Computed values

Crystal, Symmetry, Case, Theory, Result, expt.
"SnO, doped with 10^19.15 cm⁻³ Li, grown at 540 °C with anion share 1", -, -, HSE (33% exact exchange) defect energies in mass action, log10 of the hole concentration in cm⁻³ 19.00; log₁₀ of the concentration of compensating charges in cm⁻³ 13.4; dopant chemical potential relative to saturation -0.0578 eV, -
PtLaP, "I41md, #109", (101) surface plane, DFT-r2SCAN, surface energy per unit area 1.31 J m-2, -
Bi2Ag3K3, "R-3m, #166", -, r²SCAN+rVV10, magnetic moment per atom 0.00 μB/atom, -
SnS2, "R-3m, #166", -, HSE06+D3, calculated bandgap 2.16 eV, SnS2 (P-3m1): band gap = 2.1 eV (n-type)